DFT results

Ba2SSe (P4/mmm), on the lattice of Sr2SSe by HSE -> calculated bandgap 2.6 eV
gallium oxide (P6$_3$/mmc, No. 194) by r2SCAN+SOC -> calculated bandgap 2.9 eV; vs observed: Ga2O3 (β, C2/m): band gap 4.6 eV
HfS3 (P21/m), +5.4% shear strain between [100] and [010] by HSE06+D3 -> calculated bandgap 1.7 eV; vs observed: unstrained HfS3 (ZrSe3 type, P21/m): optical gap 1.95 eV (diffuse reflectance spectroscopy)
CuRhTe$_4$ (P2/m, No. 10), 2 GPa by BLYP -> calculated bandgap 0.0 eV